Computed values

At the rev-vdW-DF2 level, SiCl2 adsorbed on the (10-12) facet of TaSi2 with Si as the terminating layer shows a shortest bond from adsorbate Si to surface Ta of 2.53 Å, a shortest bond from adsorbate Si to surface Si of 2.53 Å and a Cl-Si bond length within the adsorbate of 2.08 Å.

At the vdW-DF2 level, SiH2Cl2 adsorbed on bare Ta(110) (coverage 0.81 per nm², reacted: split into SiH (on Ta), H (on Ta) and 2 × Cl (on Ta), 1 Si-H and 2 Si-Cl bonds opened) shows a shortest bond from adsorbate Si to surface Ta of 2.56 Å.